Simulation summary

Within transition-state theory on r2SCAN+rVV10, the reaction Si-Si + H2O → Si-OH + H-Si of one molecule with one Si-Si bond in hydrogenated amorphous silicon carbide (SiC:H) with 42% H (modelled as Si40C44H60) (at one 2.49 Å bond picked for a low product, with the attacked Si bonded to 1 H, 2 C and 1 Si, and the leaving Si to 3 C and 1 Si at angles of 98°, 107° and 135° to the bond) (remark: not checked against measurements; the glass is a bond-switching model; no tunnelling or back reaction) is found to have a log10 of the frequency factor in s⁻¹ at 25 °C, zero-point term included of 11.9, a common logarithm of the rate constant in s⁻¹ at T = 400 °C, given a molecule neighboring the bond of -2.4, a log10 of the reaction rate per bond in s⁻¹ at 400 °C, in equilibrium with the gas at 1 bar of -7.9, a log10 of the frequency factor in s⁻¹ at 400 °C, zero-point term included of 11.9, a common logarithm of the rate constant in s⁻¹ at T = 900 °C, given a molecule neighboring the bond of 3.7 and a log10 of the reaction rate per bond in s⁻¹ at 900 °C, in equilibrium with the gas at 1 bar of -2.2.
The reaction Si-N + HCl → Si-Cl + H-N of one molecule with one Si-N bond in amorphous SiOCN with 11 at.% H (Si₄₀O₄₀N₁₈C₁₀H₁₄ model) (one typical 1.81 Å Si–N bond, bonded neighbours: 2 O and 2 N for the target Si, 3 Si for the outgoing N, whose back-bonds lie at 106° and 127° to the bond) was studied in transition-state theory on r2SCAN+rVV10 (remark: not checked against measurements; the glass is a bond-switching model; rough, as the saddle's unstable mode wasn't resolved; no tunnelling or back reaction), where its log10 of the frequency factor in s⁻¹ at 25 °C, zero-point term included equals 11.4, its common logarithm of the rate constant in s⁻¹ at T = 400 °C, given a molecule neighboring the bond equals 0.6, its log10 of the reaction rate per bond in s⁻¹ at 400 °C, in equilibrium with the gas at 1 bar equals -6.5, its log10 of the frequency factor in s⁻¹ at 400 °C, zero-point term included equals 11.8, its common logarithm of the rate constant in s⁻¹ at T = 900 °C, given a molecule neighboring the bond equals 5.5 and its log10 of the reaction rate per bond in s⁻¹ at 900 °C, in equilibrium with the gas at 1 bar equals -1.6.
Within transition-state theory on r2SCAN+rVV10, the reaction Si-O + HF → Si-F + H-O of one molecule with one Si-O bond in organosilicate glass (SiCOH) with CH2 as a quarter of its bridges (modelled as Si32C16O48H32) (at one 1.62 Å bond picked for a low transition state, with the attacked Si bonded to 3 O and 1 C, and the leaving O to 2 Si at an angle of 127° to the bond) (remark: not checked against measurements; the glass is a bond-switching model; the attacked bond doesn't fully break; no tunnelling or back reaction) is found to have a log10 of the frequency factor in s⁻¹ at 900 °C, zero-point term included of 12.2.
Within transition-state theory on r2SCAN+rVV10, the reaction Si-CH3 + CH3OH → Si-OCH3 + CH4 of one molecule with one Si-CH3 bond in a-SiCN:H with 39 at.% H (modeled as Si₃₆N₂₂C₂₈H₅₄) (attack at the Si of one SiN1C3 unit, 1.87 Å bond taken as typical, leaving C attached to 3 H and 1 Si at 111°, 111° and 112° to this bond) (remark: not checked against measurements; the glass is a bond-switching model; no tunnelling or back reaction) is found to have a log10 of the frequency factor in s⁻¹ at 900 °C, zero-point term included of 13.3.
Within transition-state theory on r2SCAN+rVV10, the reaction Si-O + HBr → Si-Br + H-O of one molecule with one Si-O bond in porous organosilicate glass (SiCOH) with a CH3:Si ratio of 2:3 (Si₂₇C₁₈O₄₅H₅₄ model) (scissile bond of 1.64 Å chosen to give a low-energy transition structure, attacked Si center bearing 3 O and 1 C, departing O 2-fold coordinated by Si with a bond angle of 133°) (remark: not checked against measurements; the glass is a bond-switching model; rough, as the saddle's unstable mode wasn't resolved; no tunnelling or back reaction) is found to have a log10 of the frequency factor in s⁻¹ at 25 °C, zero-point term included of 10.8, a common logarithm of the rate constant in s⁻¹ at T = 400 °C, given a molecule neighboring the bond of 1.8, a log10 of the reaction rate per bond in s⁻¹ at 400 °C, in equilibrium with the gas at 1 bar of -2.4, a log10 of the frequency factor in s⁻¹ at 400 °C, zero-point term included of 11.3, a common logarithm of the rate constant in s⁻¹ at T = 900 °C, given a molecule neighboring the bond of 6.0 and a log10 of the reaction rate per bond in s⁻¹ at 900 °C, in equilibrium with the gas at 1 bar of 0.8.
The reaction Si-N + H2O → Si-OH + H-N of one molecule with one Si-N bond in Si₂N₂O in the amorphous state (for one 1.88 Å Si–N bond chosen for its low-energy transition state, attacked Si coordinated by 4 N, leaving N by 3 Si, Si–N–Si angles 89° and 156° to that bond) was studied in transition-state theory on r2SCAN+rVV10 (remark: not checked against measurements; a learned potential made the glass; other bonds change too; rough, as the saddle's unstable mode wasn't resolved; no tunnelling or back reaction), where its log10 of the frequency factor in s⁻¹ at 900 °C, zero-point term included equals 12.9.
Within transition-state theory on r2SCAN+rVV10, the reaction Si-O + HCl → Si-Cl + H-O of one molecule with one Si-O bond in hydrogen-free silicon oxycarbide glass with 9 atomic percent carbon (simulated as Si₄₂C₁₀O₆₄) (scissile bond of 1.7 Å chosen to give a low-energy transition structure, attacked Si center bearing 3 O and 1 C, departing O 2-fold coordinated by Si with a bond angle of 125°) (remark: not checked against measurements; the glass is a bond-switching model; no tunnelling or back reaction) is found to have a log10 of the frequency factor in s⁻¹ at 900 °C, zero-point term included of 11.3.
Within transition-state theory on r2SCAN+rVV10, the reaction Si-O + H2O → Si-OH + H-O of one molecule with one Si-O bond in MgSiO₃ in the amorphous state (one scissile bond of 1.71 Å chosen for a low-energy product, 4 O around the attacked Si, 2 Si and 1 Mg around the leaving O at 112° and 112° to the scissile bond) (remark: not checked against measurements; a learned potential made the glass; other bonds change too; includes the molecule's move from another atom, where it may react more easily; no tunnelling or back reaction) is found to have a log10 of the frequency factor in s⁻¹ at 25 °C, zero-point term included of 14.5, a log10 of the frequency factor in s⁻¹ at 400 °C, zero-point term included of 13.9 and a log10 of the frequency factor in s⁻¹ at 900 °C, zero-point term included of 13.7.
The reaction Si-F + H2O → Si-OH + HF of one molecule with one Si-F bond in fluorinated silicate glass (SiOF) containing 7 at.% F (Si₃₆F₈O₆₈ cell) (for one representative 1.58 Å bond, attacked Si with Si–F 1.58 Å and Si–O 1.60, 1.61 and 1.61 Å, leaving F bonded to 1 Si) was studied in transition-state theory on r2SCAN+rVV10 (remark: not checked against measurements; the glass is a bond-switching model; no tunnelling or back reaction), where its log10 of the frequency factor in s⁻¹ at 25 °C, zero-point term included equals 14.6, its common logarithm of the rate constant in s⁻¹ at T = 400 °C, given a molecule neighboring the bond equals 6.5, its log10 of the reaction rate per bond in s⁻¹ at 400 °C, in equilibrium with the gas at 1 bar equals -1.2, its log10 of the frequency factor in s⁻¹ at 400 °C, zero-point term included equals 13.5, its common logarithm of the rate constant in s⁻¹ at T = 900 °C, given a molecule neighboring the bond equals 9.1 and its log10 of the reaction rate per bond in s⁻¹ at 900 °C, in equilibrium with the gas at 1 bar equals 1.7.
The reaction Si-Si + H2O → Si-OH + H-Si of one molecule with one Si-Si bond in SiOₓ (amorphous, x = 1.5, cell formula Si₄₄O₆₆) (at one 2.41 Å bond picked for a low transition state, with the attacked Si bonded to 2 O and 2 Si, and the leaving Si to 4 Si at angles of 97°, 118° and 121° to the bond) was studied in transition-state theory on r2SCAN+rVV10 (remark: not checked against measurements; the glass is a bond-switching model; no tunnelling or back reaction), where its log10 of the frequency factor in s⁻¹ at 900 °C, zero-point term included equals 12.7.
The reaction Si-CH3 + H2O → Si-OH + CH4 of one molecule with one Si-CH3 bond in organosilicate glass (SiCOH) with one methyl group to each Si (modelled as Si22C22O33H66) (at one 1.84 Å bond picked as typical, with the attacked Si bonded to 3 O and 1 C, and the leaving C to 3 H and 1 Si at angles of 109°, 112° and 112° to the bond) was studied in transition-state theory on r2SCAN+rVV10 (remark: not checked against measurements; the glass is a bond-switching model; no tunnelling or back reaction), where its log10 of the frequency factor in s⁻¹ at 900 °C, zero-point term included equals 12.9.
The reaction Si-N + H2 → Si-H + H-N of one molecule with one Si-N bond in amorphous Si₅₂N₅₆H₁₆ (a model of Si-rich SiN:H at 13 at.% H concentration) (attack on Si bonded to 4 N, cleaving one typical 1.75 Å bond to N that links 3 Si, at 125° and 127° to that bond) was studied in transition-state theory on r2SCAN+rVV10 (remark: not checked against measurements; the glass is a bond-switching model; other bonds change too; the highest of 2 saddles; a higher saddle may lie on the way; no tunnelling or back reaction), where its log10 of the frequency factor in s⁻¹ at 25 °C, zero-point term included equals 10.0, its common logarithm of the rate constant in s⁻¹ at T = 400 °C, given a molecule neighboring the bond equals -11.0, its log10 of the reaction rate per bond in s⁻¹ at 400 °C, in equilibrium with the gas at 1 bar equals -13.6, its log10 of the frequency factor in s⁻¹ at 400 °C, zero-point term included equals 9.8, its common logarithm of the rate constant in s⁻¹ at T = 900 °C, given a molecule neighboring the bond equals -2.4 and its log10 of the reaction rate per bond in s⁻¹ at 900 °C, in equilibrium with the gas at 1 bar equals -5.1.
Within transition-state theory on r2SCAN+rVV10, the reaction Si-OH + HF → Si-F + H2O of one molecule with one Si-OH bond in amorphous SiO₂ (OH/Si = 1/6, modeled as Si₃₆O₇₅H₆) (for cleavage of one typical Si–O bond of length 1.61 Å, Si center bound to 4 O, departing O bound to 1 H and 1 Si, Si–O–H angle 119°) (remark: not checked against measurements; the glass is a bond-switching model; a higher saddle may lie on the way; no tunnelling or back reaction) is found to have a log10 of the frequency factor in s⁻¹ at 900 °C, zero-point term included of 11.8.
Within transition-state theory on r2SCAN+rVV10, the reaction Si-N + H2O → Si-OH + H-N of one molecule with one Si-N bond in amorphous Si₄₄N₆₂H₂₆ (a model of SiN:H at 20 at.% H concentration) (attack on Si bonded to 4 N, cleaving one typical 1.76 Å bond to N that links 3 Si, at 120° and 122° to that bond) (remark: not checked against measurements; the glass is a bond-switching model; the attacked bond doesn't fully break; no tunnelling or back reaction) is found to have a log10 of the frequency factor in s⁻¹ at 25 °C, zero-point term included of 13.9, a common logarithm of the rate constant in s⁻¹ at T = 400 °C, given a molecule neighboring the bond of -2.9, a log10 of the reaction rate per bond in s⁻¹ at 400 °C, in equilibrium with the gas at 1 bar of -9.1, a log10 of the frequency factor in s⁻¹ at 400 °C, zero-point term included of 13.2, a common logarithm of the rate constant in s⁻¹ at T = 900 °C, given a molecule neighboring the bond of 3.7 and a log10 of the reaction rate per bond in s⁻¹ at 900 °C, in equilibrium with the gas at 1 bar of -3.2.
The reaction Si-C + NH3 → Si-NH2 + H-C of one molecule with one Si-C bond in amorphous SiBCN with 8 at.% H (Si₂₈B₂₄N₅₄C₈H₁₀ model) (attack at the Si of one SiN2C2 unit, 1.81 Å bond taken as typical, leaving C attached to 2 B and 2 Si at 81°, 104° and 132° to this bond) was studied in transition-state theory on r2SCAN+rVV10 (remark: not checked against measurements; the glass is a bond-switching model; other bonds change too; the attacked bond doesn't fully break; no tunnelling or back reaction), where its log10 of the frequency factor in s⁻¹ at 25 °C, zero-point term included equals 11.9, its log10 of the frequency factor in s⁻¹ at 400 °C, zero-point term included equals 11.1 and its log10 of the frequency factor in s⁻¹ at 900 °C, zero-point term included equals 10.8.
Within transition-state theory on r2SCAN+rVV10, the reaction Si-O + HF → Si-F + H-O of one molecule with one Si-O bond in amorphous Si4O5N2 (at one 1.64 Å bond picked for a low transition state, with the attacked Si bonded to 3 O and 1 N, and the leaving O to 2 Si at an angle of 125° to the bond) (remark: not checked against measurements; a learned potential made the glass; the attacked bond doesn't fully break; no tunnelling or back reaction) is found to have a log10 of the frequency factor in s⁻¹ at 900 °C, zero-point term included of 13.4.
Within transition-state theory on r2SCAN+rVV10, the reaction Si-O + HF → Si-F + H-O of one molecule with one Si-O bond in organosilicate glass (SiCOH) with one methyl group to three Si (modelled as Si30C10O55H30) (at one 1.61 Å bond picked as typical, with the attacked Si bonded to 4 O, and the leaving O to 2 Si at an angle of 132° to the bond) (remark: not checked against measurements; the glass is a bond-switching model; the highest of 2 saddles; no tunnelling or back reaction) is found to have a log10 of the frequency factor in s⁻¹ at 900 °C, zero-point term included of 12.0.
Within transition-state theory on r2SCAN+rVV10, the reaction Si-O + H2O → Si-OH + H-O of one molecule with one Si-O bond in amorphous phosphosilicate with a 1:8 phosphorus-to-silicon atom ratio (represented by Si₃₂P₄O₇₄) (for one 1.63 Å Si–O bond chosen for its low-energy transition state, attacked Si coordinated by 4 O, leaving O by 2 Si, Si–O–Si angle 126°) (remark: not checked against measurements; the glass is a bond-switching model; no tunnelling or back reaction) is found to have a log10 of the frequency factor in s⁻¹ at 25 °C, zero-point term included of 11.8, a common logarithm of the rate constant in s⁻¹ at T = 400 °C, given a molecule neighboring the bond of 5.5, a log10 of the reaction rate per bond in s⁻¹ at 400 °C, in equilibrium with the gas at 1 bar of 2.6, a log10 of the frequency factor in s⁻¹ at 400 °C, zero-point term included of 10.8, a common logarithm of the rate constant in s⁻¹ at T = 900 °C, given a molecule neighboring the bond of 7.4 and a log10 of the reaction rate per bond in s⁻¹ at 900 °C, in equilibrium with the gas at 1 bar of 3.7.
Within transition-state theory on r2SCAN+rVV10, the reaction Si-O + H2O → Si-OH + H-O of one molecule with one Si-O bond in SiO₂ in the amorphous state (for one 1.61 Å Si–O bond chosen for its low-energy transition state, attacked Si coordinated by 4 O, leaving O by 2 Si, Si–O–Si angle 132°) (remark: not checked against measurements; a learned potential made the glass; a higher saddle may lie on the way; no tunnelling or back reaction) is found to have a log10 of the frequency factor in s⁻¹ at 25 °C, zero-point term included of 12.2, a common logarithm of the rate constant in s⁻¹ at T = 400 °C, given a molecule neighboring the bond of 5.3, a log10 of the reaction rate per bond in s⁻¹ at 400 °C, in equilibrium with the gas at 1 bar of 2.0, a log10 of the frequency factor in s⁻¹ at 400 °C, zero-point term included of 11.3, a common logarithm of the rate constant in s⁻¹ at T = 900 °C, given a molecule neighboring the bond of 7.5 and a log10 of the reaction rate per bond in s⁻¹ at 900 °C, in equilibrium with the gas at 1 bar of 3.3.